DFT results

[HSE06] SrPd3Ti4O12 (Im-3): formation energy = -2.33 eV per atom
[r²SCAN] Co5Ni2Pt5 (P-1): formation energy = -0.12 eV per atom
[r2SCAN+rVV10] AuSn2Se4 (R-3m): formation energy = -0.33 eV per atom
[r2SCAN+U] ZnNiTcO4 (C2221): formation energy = -1.61 eV per atom
[r2SCAN+rVV10] LiCuSiS3 (Cc): formation energy = -0.88 eV per atom
[HSEsol] Zn2GeO4 (zinc orthogermanate) (I-42d): formation energy = -1.71 eV per atom
[r2SCAN+rVV10] Ti9S28 (P321): formation energy = -0.88 eV per atom
[r2SCAN+rVV10] K2Ca2YCu4Sn4 (R-3m): formation energy = -0.37 eV per atom
[r²SCAN] B6Sb (R-3m): formation energy = 0.00 eV per atom
[r²SCAN] FeNiP6 (Pna21): formation energy = -0.30 eV per atom
[r2SCAN+rVV10] ordered Cd0.5Zn0.5InGaSnAs2P2 (P1), nonmagnetic calculation: formation energy = -0.30 eV per atom
[HSE06+D3] BaIn2SiS6 (P31): formation energy = -1.13 eV per atom
[r²SCAN] Sc2GeSe (I41/amd): formation energy = -1.43 eV per atom
[r²SCAN] RbBa4Nb13O22 (I4mm): formation energy = -2.69 eV per atom
[r²SCAN] LiReAl2 (P4/mmm): formation energy = -0.18 eV per atom
[r²SCAN] GaAl2N3 (Cc): formation energy = -1.29 eV per atom
[r²SCAN] RaBe13 (Fm-3c): formation energy = 0.12 eV per atom
[r2SCAN+U] double perovskite yttrium nickel manganite: formation energy = -2.87 eV per atom
[r²SCAN] Ti2Ga5Ge (P42/nnm): formation energy = -0.35 eV per atom
[r2SCANh] AgBiCu23As7S32 (Cm): formation energy = -0.30 eV per atom
[r²SCAN] Sc2HfNbC2N2 (Cmmm): formation energy = -1.49 eV per atom
[r²SCAN] chalcopyrite LISe: formation energy = -1.05 eV per atom
[HSEsol] PbAu8In7Se16 (P-4): formation energy = -0.39 eV per atom
[r²SCAN] ZnBeS2 (Pmc21): formation energy = -1.06 eV per atom